Simulation summary

Q: What does DFT (PBE) give for a neutral Ti-on-Sb antisite (TiSb) in InTi₄C₂Sb (space group No. 187) (calculated in a cell of 32 atoms)?
A: The mean outward shift of the defect site's first shell of neighbours is 0.008 Å and the largest shift of a host atom is 0.055 Å.

Task: estimate the DFT (PBE) result for a neutral N monovacancy (VN) (next to 3 Al and 1 In) in indium gallium aluminum nitride InGaAlN₃ (space group No. 156) (calculated in a cell of 36 atoms).
Answer: mean outward shift of the defect site's first shell of neighbours 0.047 Å and largest shift of a host atom 0.332 Å